## Na2LiNb3O6 (space group Cm)
r2SCAN meta-GGA results
average distance from Li to its 6 nearest neighbors: 2.267 Å
average distance from Na to its 6 nearest neighbors: 2.296 Å

## Na2LiLu3S6 (space group C2/m)
r2SCAN meta-GGA results
average distance from Li to its 6 nearest neighbors: 2.810 Å
average distance from Na to its 6 nearest neighbors: 2.843 Å